HgGa2Po4 (I-42m, tetragonal), Al replacing Ga, 1 of 10 replaced
functional: B3PW91
remark: doubtful: the k-mesh, or the interpolation on it, may be too coarse
theoretical widest gap near the Fermi level: 0.604 eV
theoretical gap between filled and empty levels: 0.604 eV

Ca5ZnIn4(110) slab (P4/mmm, tetragonal), film 5.3 angstroms in thickness
functional: PBEsol
remark: doubtful: the cells may differ in a second way, such as a distortion that only some of them made, so their differences needn't come from the stated change
work function: 2.99 eV

PtIn2(311) slab (Fm-3m, cubic), film 5.8 angstroms in thickness
functional: HSE12
density of states within about 0.2 eV of the Fermi level: 0.492 states/eV per atom

NaLiCO3 (P-62m, hexagonal), N replacing O (5-fold site), 1 of 18 replaced
functional: HSE06
lattice constant a: 8.305 Å
lattice constant c: 3.391 Å
mean distance from the doped site to its nearest neighbour: 1.307 Å
change in volume per atom: 0.789 %

YAu2Ga2 (I4/mmm, tetragonal), neutral native Au interstitial, 25 atoms per supercell
functional: PBEsol
density of states within about 0.4 eV of the Fermi level: 0.379 states/eV per atom

ScMnGe(001) slab (I4/mmm, tetragonal), film 13.4 angstroms in thickness
functional: HSE06
remark: doubtful: the cells may be in different spin or electronic states, so their differences needn't come from the stated change
work function: 2.92 eV

YInSe3 (R3c), neutral Y vacancy, 30-atom cell, from the pure elements
functional: AM05
remark: doubtful: it includes the strain energy of another functional's geometry
formation energy: 6.27 eV

YNbN2 (Pnma, orthorhombic)
functional: PBEsol
density of states within about 0.4 eV of the Fermi level: 0.289 states/eV per atom